DFT results

compound & symmetry & system & method & N(E) within ~0.2 eV of EF [states/eV per atom] \\
\hline
monoclinic Ca₃Zn₂Ge₄ (010) & C2/m & t_film = 6.3 Å & r2SCAN+D3(BJ) & 0.479 \\